Calculated properties

With r2SCAN+rVV10, we obtain for the reaction O-H* + O-ZnEt* → (O)2Zn* + C2H6 (later ligand exchange; following O-H* + ZnEt2 → O-ZnEt* + C2H6; the grafted Zn is bonded to one O and one OH of the surface) on OH-covered wurtzite ZnO(0001) with 5.6 bridging OH groups per nm² (A = 1.08 nm² per surface cell) (remark: may be largely strain; the polar slab has an unscreened field) a r(Zn-O), bond formed, in the product geometry of 1.91 Å.